Calculations on hexagonal TiCoGe [P-62m] with DFT-PBEsol yield a magnetization M of 0.05 μB per atom. Calculations on the point defect Ga_Hg (site 2 of 3) in trigonal Cd3Hg3S5Se [P3m1] (1 of 9 replaced) with DFT-PBEsol yield a substitution energy E_sub of -0.73 eV. With DFT-PBE, we obtain for a (010)-oriented surface of orthorhombic TiVO4 [Cmmm] (13.1 Å slab) a DOS near EF (about ±0.2 eV) of 0.370 states/eV per atom, a spin polarization ratio near the Fermi energy of 99.96 % and a maximum spin magnetic moment on a single atom of 0.843 Bohr magnetons. With PBE+D4, we obtain for the neutral point defect v_Si in willemite-II Si3N4 (28-atom simulation cell) a net spin magnetisation per cell of 4 Bohr magnetons and a maximum spin magnetic moment on a single atom of 0.444 Bohr magnetons. Calculations on tetragonal PdNiGe [P4/nmm] with DFT-PBE yield a DOS near EF (about ±0.4 eV) of 0.207 states/eV per atom. Calculations on a neutral S-on-Mo antisite (next to 6 Se) in MoSSe [P-6m2] (24-atom cell) with r2SCAN+D3(BJ) (remark: doubtful: the moment doesn't fit the electron count, so bands are partly filled on this k-mesh) yield a net spin magnetisation per cell of 0.625 Bohr magnetons and a maximum spin magnetic moment on a single atom of 0.272 Bohr magnetons. With DFT-PBEsol, we obtain for a (010)-oriented surface of monoclinic Al5InP3As3 [Cm] (12.0 Å slab) a surface formation energy of 0.84 J/m2. Calculations on the neutral point defect H_i in monoclinic Ba4ICl7 [Pm] (24-atom simulation cell) with PBEsol+D3(BJ) (remark: doubtful: differences from other cells or methods may come from unequal k-meshes, smearings or other settings) yield a maximum spin magnetic moment on a single atom of 0.488 Bohr magnetons.